Calculated properties

## orthorhombic Lu₅Y₃O₁₂ (No. 24)
r²SCAN results
largest longitudinal piezoelectric stress constant: 0.02 C/m²
highest longitudinal piezoelectric charge constant d: 0.1 pC/N
highest piezoelectric d constant for shear deformation: 0.3 pC/N
magnitude of the hydrostatic piezoelectric coefficient d_h: 0.0 pC/N
longitudinal piezoelectric g constant maximised over direction: 0.9 mV m/N
(k_t²)_max: 0.0 %

## trigonal AgPt₂Se₃ (No. 164)
r2SCAN+SOC results
remark: The undoped crystal's own electrons and holes change the coefficient by 10 μV/K or more up to 10¹⁹ per cm³ at 300 K, up to 10²⁰ at 600 K and up to 10²¹ at 900 K, and the second set's often at heavier doping and lower temperature too. Those values, of which some even have their sign reversed, hang on the gap, and on giving electrons and holes the same relaxation time. r2SCAN usually makes a gap too narrow. HSE06 gives these bands a gap of 0.55 eV
intrinsic a-axis conductivity per unit relaxation time (σ_a/τ) at room temperature: 0.11 ×10¹⁸ per Ω m s
intrinsic a-axis conductivity per unit relaxation time (σ_a/τ) at T = 600 K: 3.2 ×10¹⁸ per Ω m s
intrinsic a-axis conductivity per unit relaxation time (σ_a/τ) at T = 900 K: 12 ×10¹⁸ per Ω m s
intrinsic σ/τ along c at room temperature: 0.044 ×10¹⁸ per Ω m s
intrinsic σ/τ along c at 600 K: 1.2 ×10¹⁸ per Ω m s
intrinsic σ/τ along c at 900 K: 3.9 ×10¹⁸ per Ω m s

## monoclinic Bi₄MnS₇ (No. 12)
r2SCAN+rVV10 results
remark: without LO-TO splitting
highest phonon wavenumber at q = 0 (without LO–TO splitting): 296 cm⁻¹

## orthorhombic Bi₃FeO₆ (No. 36)
r2SCAN+U results
percentage change in lattice constant a for a volume change of 1%: 0.39
percent change in lattice parameter b per 1% change in volume: 0.65
percentage change in lattice constant c for a volume change of 1%: -0.04

## hexagonal Y₃CuGeSe₇ (No. 173)
r²SCAN results
one-dimensional root-mean-square displacement of copper at 0 K: 5.2 pm
one-dimensional root-mean-square displacement of copper at room temperature: 12.4 pm
one-dimensional root-mean-square displacement of germanium at 0 K: 4.0 pm
one-dimensional root-mean-square displacement of germanium at room temperature: 8.8 pm
one-dimensional root-mean-square displacement of selenium at 0 K: 4.3 pm
one-dimensional root-mean-square displacement of selenium at room temperature: 9.5 pm

## tetragonal ordered Mg₀.₆Hg₀.₄Se (No. 119)
r2SCAN+rVV10 and r2SCAN results
largest longitudinal piezoelectric stress constant: 0.36 C/m²
highest longitudinal piezoelectric charge constant d: 8.0 pC/N
highest piezoelectric d constant for shear deformation: 14.2 pC/N
magnitude of the hydrostatic piezoelectric coefficient d_h: 0.0 pC/N
longitudinal piezoelectric g constant maximised over direction: 75.6 mV m/N
(k_t²)_max: 1.5 %

## bromellite (BeO), temp. 300 K
r²SCAN results
lattice thermal conductivity: 380 W/m-K
lattice thermal conductivity κ_l in the absence of isotopic disorder: 390 W/m-K
lattice thermal conductivity at a crystallite size of 100 nm: 160 W/m-K
lattice thermal diffusivity: 120 mm²/s
constant-volume heat capacity: 3.06 MJ/(m³ K)
heat-capacity-weighted anharmonic phonon linewidth as a percentage of frequency: 0.18
lab value: thermal conductivity 220 W/(m K)

## rhombohedral CdAl₄As₄Se (No. 160), n-type carriers
HSE06+SOC results
Seebeck coefficient S at T = 900 K and doping concentration 1e+18 cm⁻³: -620 uV/K
Seebeck coefficient S at T = 900 K and doping concentration 1e+19 cm⁻³: -422 uV/K
Seebeck coefficient S at T = 900 K and doping concentration 1e+20 cm⁻³: -230 uV/K
Seebeck coefficient S at T = 900 K and doping concentration 1e+21 cm⁻³: -82 uV/K

## monoclinic AgAuP₃ (No. 12)
HSE06+SOC results
σ/τ (undoped, best-conducting axis, 300 K): 5e-05 ×10¹⁸ per Ω m s
σ/τ (undoped, best-conducting axis, 600 K): 0.029 ×10¹⁸ per Ω m s
σ/τ (undoped, best-conducting axis, 900 K): 0.32 ×10¹⁸ per Ω m s
undoped electrical conductivity over relaxation time along the second principal axis at room temperature: 1.8e-05 ×10¹⁸ per Ω m s
undoped electrical conductivity over relaxation time along the second principal axis at 600 K: 0.011 ×10¹⁸ per Ω m s
undoped electrical conductivity over relaxation time along the second principal axis at 900 K: 0.12 ×10¹⁸ per Ω m s

## tetragonal Al₂CTe (No. 122), hole-type charge carriers
r2SCAN+SOC results
remark: The undoped crystal's own electrons and holes change the coefficient by 10 μV/K or more up to 10¹⁸ per cm³ at 900 K, and the second set's often at heavier doping and lower temperature too. Those values hang on the gap, and on giving electrons and holes the same relaxation time. r2SCAN usually makes a gap too narrow. HSE06 gives these bands a gap of 1.26 eV
Seebeck coefficient S at T = 900 K and doping concentration 1e+18 cm⁻³: 618 uV/K
Seebeck coefficient S at T = 900 K and doping concentration 1e+19 cm⁻³: 558 uV/K
Seebeck coefficient S at T = 900 K and doping concentration 1e+20 cm⁻³: 363 uV/K
Seebeck coefficient S at T = 900 K and doping concentration 1e+21 cm⁻³: 176 uV/K

## triclinic Ti₅O₉ (No. 1)
r2SCAN+U and HSE06 results
frequency of the strongest IR mode: 290 cm⁻¹
band strength A of the most intense IR absorption: 2018 km/mol
total intensity of the IR-active modes: 23747 km/mol
maximum polar-mode LO frequency ω_LO: 815 cm⁻¹

## trigonal BiB₂O₄F (No. 145)
r²SCAN results
remark: signs depend on the cell's orientation
second harmonic generation (SHG) coefficient d33: 3.94 pm/V
second harmonic generation (SHG) coefficient d22: -2.43 pm/V
second harmonic generation (SHG) coefficient d31: -1.50 pm/V
second harmonic generation (SHG) coefficient d11: 0.49 pm/V

## trigonal Li₂SiF₆ (No. 150)
r²SCAN results
formation energy per atom: -3.38 eV/atom
lab value: formation enthalpy -2880 kJ/mol (298.15 K)

## monoclinic ZnSiAsP (No. 9), hole-type charge carriers
r2SCAN+SOC results
Seebeck coefficient S at T = 600 K and doping concentration 1e+18 cm⁻³: 564 uV/K
Seebeck coefficient S at T = 600 K and doping concentration 1e+19 cm⁻³: 372 uV/K
Seebeck coefficient S at T = 600 K and doping concentration 1e+20 cm⁻³: 209 uV/K
Seebeck coefficient S at T = 600 K and doping concentration 1e+21 cm⁻³: 94 uV/K

## rhombohedral Ca₃YRhO₆ (No. 167)
r²SCAN results
static dielectric constant κ: 16.3

## trigonal BaSnTeO₆ (No. 149), temp. 600 K
r²SCAN results
cubic-to-harmonic force ratio in percent at classical thermal displacements: 19
percentage contribution of four-phonon processes to the scattering of heat-carrying phonons: 12
tunnelling contribution as a percentage of thermal conductivity: 8